Calculated properties

formula, space group, functional, remark, E_form [eV per atom], expt.
LaLu3O6, "Cm, monoclinic", MACE-MPA-0 (machine-learned potential), -, -3.70, -
Y3AgZn2, "P4/mmm, tetragonal", rMS-RPBEl, doubtful: it includes the strain energy of another functional's geometry, -0.38, -
Mo4S2Te5Se, "Pm, monoclinic", r2SCAN+rVV10+SOC, -, -0.52, -
CdAlAsSe, "R3m, rhombohedral", HSE06, -, -0.68, -
NbW2SSe5, "Cm, monoclinic", r2SCAN+D3(BJ), -, -0.79, -
Ti2TaSi2, "P4/mbm, tetragonal", PET-MAD-S 1.6 (machine-learned potential), -, -0.79, -
Hf3TiS5Se3, Cm, HSE06+D3(BJ), doubtful: it includes the strain energy of another functional's geometry, -1.63, -
RuSnPb7, "P-6, hexagonal", MACE-MPA-0 (machine-learned potential), -, 0.12, -
Ni9GeSb2, "P4/mmm, tetragonal", PBEsol, -, -0.22, -
Mn4IrPt3Sn4, "P-43m, cubic", PBEsol, -, -0.19, -
HfSc2Pt2Ag3, "Amm2, orthorhombic", rev-vdW-DF2, doubtful: it includes the strain energy of another functional's geometry, -0.68, -
In5Te2SeS2, R-3m, r2SCAN, -, -0.46, -
Zr8CuNiGa2, P422, r2SCAN+rVV10, -, -0.35, -
W3Se3S2Te, "Cm, monoclinic", rev-vdW-DF2, -, -0.59, -
BaTiO3, "C2221, orthorhombic", HSE06, doubtful: it includes the strain energy of another functional's geometry, -3.28, BaTiO3 (P4mm): formation enthalpy = -1659.8 kJ/mol (298 K)
BaAgSbSe3, P21/m, optPBE-vdW, doubtful: it includes the strain energy of another functional's geometry, -0.84, -